| Formula | Space group | Case | Method | Remark | Result |
|---|---|---|---|---|---|
| LaTa3W2MoS12 | P-1 | (010) surface | HSE06, as a correction to r2SCAN+rVV10 | - | HSE06 ionization potential of the most stable surface 3.07 eV; HSE06 electron affinity 1.82 eV |
| y-Y₂Si₂O₇ | - | - | r²SCAN | - | ε_STH − ε_VBM 2.53 eV; self-trapping energy EST of a hole 1.05 eV |
| NaPd7 | P63/mmc | - | r²SCAN | the magnetic order is undecided | net magnetic moment μ 0.25 μB per atom |
| Cs₄Co₂VReN₇ | P-1, No. 2 | - | HSE | - | calculated bandgap 1.65 eV |
| Sn₂GeN₄ | Fd-3m, No. 227 | - | r2SCAN+rVV10 | - | volume 11.9 A^3/atom |
| Sr3Bi4O13 | R3m | - | vdW-DF-cx | - | enthalpy of formation -1.53 eV/atom |
| CsSnTe2 | P4/nmm | (102) surface | r2SCAN+rVV10 | perhaps lowered by a distortion | surface formation energy 0.19 J/m^2 |
| CuMg₂InS₄ (copper magnesium indium sulfide) | I-42m, No. 121 | - | r²SCAN | - | enthalpy of formation -1.13 eV/atom |